Simulation summary

## BaCaMgO₈Si₂Sr in P3m1, trigonal, -3% axial strain in the [0001] direction
rigid-ion Morse (force field) results
volume per atom: 12.9 Å³ per atom

## HgZn5Te6 in Cm
PET-MAD-S 1.6 (machine-learned potential) results
volume per atom: 29.6 Å³ per atom